First-principles data

r2SCAN meta-GGA predicts that a native Si interstitial (Si_{i}) in α-quartz silicon dioxide (charge +2, C1 symmetry, atom: the defect's Si, with 2 O as neighbours) (remark: further local modes may be missing) has a bond angle θ(O-Si-O) of 106 degrees.